[HSE06 hybrid DFT] NaSrI2Br [P2_1/m]: calculated band gap = 4.8 eV
[HSE06 hybrid DFT] RbSrInO3 [Cmcm]: calculated band gap = 3.5 eV
[HSE06 hybrid DFT] ordered Rb1.5Na0.5AuBi [Pm]: calculated band gap = 1.1 eV
[r2SCAN meta-GGA] Ti2RuPt5 [Pbam]: calculated band gap = 0.0 eV
[HSE06 hybrid DFT] BaNiNpO6 [C2]: calculated band gap = 2.5 eV
[HSE06 hybrid DFT] La3(TeO6)(BO3) [P63]: calculated band gap = 5.5 eV
[r2SCAN meta-GGA] La3Cu4Ge2 [C2/m]: calculated band gap = 0.0 eV
[HSE06 hybrid DFT] 2H-LiNbS2 [P63/mmc]: calculated band gap = 1.1 eV